With r²SCAN, we obtain for titanium arsenide in P63/mmc, no. 194 (face: (0 0 1), rich: As) a surface energy of the lowest termination of (001) where As is richest of 0.75 J/m² and a work function of the lowest termination of (001) where As is richest of 5.46 eV.